First-principles data

Q: What does HSE06 on r2SCAN+rVV10 geometries give for an unsupported 8-cation-layer (011) slab cleaved from ferroelectric o-Hf$_{0.5}$Zr$_{0.5}$O$_2$ (Pca21) (polar c axis, alternating Hf/Zr planes, 1 × (O → NH) per 37 Å² surface cell on each side) (remark: not checked against measurements; the bare film is only metastable; it may have no barrier to the lower form; sensitive to the arrangement of H; only metastable)?
A: The ionisation energy minus that of the adsorbate-free film (taken from the bulk valence band edge, mean of both sides) is -0.11 eV.

Task: estimate the r2SCAN+rVV10 result for an unsupported 8-cation-layer (011) slab cleaved from ferroelectric o-ZrO$_2$ (Pca21) (polar axis: c, adsorbed NH$_3$: 1 per face, cell area: 38 Å²) (remark: not checked against measurements; the bare film is only metastable; it may have no barrier to the lower form; sensitive to the arrangement of H; only metastable).
Answer: ionisation energy minus that of the adsorbate-free film (taken from the bulk valence band edge, mean of both sides) 0.36 eV